Ca$_{2}$Si (dicalcium silicide) [Fm-3m] / derived from diffusion Monte Carlo on cohesion (with LDA's fixed nodes, against r2SCAN) / cohesive-energy reduction from diffusion quantum Monte Carlo: 0.23 eV atom⁻¹
1T-Sc$_{2}$CCl$_{2}$ [P-3m1] / derived from diffusion Monte Carlo on cohesion (with LDA's fixed nodes, against r2SCAN+rVV10) / cohesive-energy reduction from diffusion quantum Monte Carlo: 0.28 eV atom⁻¹
BaP$_{2}$ [C2/c] / derived from diffusion Monte Carlo on cohesion (with LDA's fixed nodes, against r2SCAN+rVV10) / cohesive-energy reduction from diffusion quantum Monte Carlo: 0.26 eV atom⁻¹
CaBeAsH [P3m1] / derived from diffusion Monte Carlo on cohesion (with LDA's fixed nodes, against r2SCAN+rVV10) / cohesive-energy reduction from diffusion quantum Monte Carlo: 0.31 eV atom⁻¹